With HSE06-D3(BJ)//r²SCAN+rVV10, we obtain for the ligand transfer Cl* + HBr → Br* + HCl, which hands Br to a top Hf atom (originally bonded to 4 O and 3 Cl) on HfO$_2$(-111) (monoclinic, chlorinated surface, 9.2 Cl/nm²) (1.31 nm² supercell) (remark: r2SCAN+rVV10 missed its lab check on barriers; a far lower form of the product probably exists; a lower path may exist; includes the strain of a crowded layer) a barrier for the reverse step, starting from the adsorbed products of 1.52 eV.

Calculations on an O atom (in C3H9O4Si; bonded to O and Si) of the adsorbed product of the step O-SiMe2(OMe)* + O3 → O-SiMe(OMe)(OOOMe)* (earlier: SiMe2(OMe)2 binds at O-H and loses OMe as MeOH) on α-cristobalite SiO$_2$(101) slab with single (Q3) silanols at a coverage of 4.9 nm⁻² (0.61 nm⁻² coverage) with r²SCAN ΔSCF on r²SCAN+rVV10 geometries (remark: its lab check passed, but had no case like this; the product may have lower forms; less sure, as electrons probably drifted into a level that the hole pulls down) yield an O 1s BE (vs. E$_{vac}$ of the adsorbate-free surface, one-point calibration to experiment) of 538.88 eV, an O 1s chemical shift referenced to the substrate's own O 1s line of 0.91 eV and a relaxation contribution to the O 1s chemical shift with respect to the substrate peak of -0.48 eV.